Calculated properties

hydroxylated (010) face of beta-Ga2O3 bearing 5.8 terminal and 5.8 bridging OH groups per square nanometer, Ga atom (in CH3Ga; bonded to C, and to 4 O of the surface) of the adsorbed product of the step O-H* + O-GaMe2* → (O)2GaMe* + CH4 (earlier: GaMe3 binds at O-H and loses Me as CH4), 0.73 nm⁻² coverage by HSE06 ΔSCF on r²SCAN+rVV10 geometries (remark: its lab check passed, but had no case like this; its calibration, in a metal, may not carry over; the product may have lower forms) → Ga 2p3/2 binding energy (referenced to the vacuum level of the adsorbate-free surface, calibrated to one measured line) 1122.27 eV
bare GaN(10-10), surface Ga atom (bonded to 3 N, and to Cl of the adsorbate; 0.2 Å below the adsorbate-free surface's top heavy atom; one of 2 alike) beside reacted SiCl4 (split into Cl3Si (on Ga and N) and Cl (on Ga)), coverage 1.01 per nm² by PBEsol ΔSCF on r²SCAN+rVV10 geometries (remark: its lab check passed, but had no case like this; its calibration, in a metal, may not carry over; other products may be lower) → Ga 2p3/2 binding energy (referenced to the vacuum level of the adsorbate-free surface, calibrated to one measured line) 1121.89 eV